Computed values

At the r2SCAN meta-GGA level, Hf₄GeAs [P4/mcc] shows a calculated band gap E_g of 0.00 eV. At the HSE06 hybrid DFT level, Ag₇S₂ClF₂ [Imm2] shows a calculated band gap E_g of 1.32 eV.